| formula | case | functional | remark | result |
|---|---|---|---|---|
| P6₃mc phase of ZnO with 1.39% of its oxygen atoms replaced by bromine (5.9×10²⁰ cm⁻³) | neutral dopants in a periodic supercell, undoped r2SCAN lattice parameters | r²SCAN | the same calculation in HSE06 missed its lab check | change from spin-orbit coupling in the optical effective mass (undoped host with as many electrons in rigid bands) 0.0 % |
| InAlP2 (P-4m2) with Be on 12.5% of the Al sites (1.4×10²¹ cm⁻³) | ordered alloy, periodic array of neutral dopants, at the undoped r2SCAN lattice | r²SCAN | the same calculation in HSE06 missed its lab check | change from spin-orbit coupling in the optical effective mass (undoped host with as many holes in rigid bands) 4 % |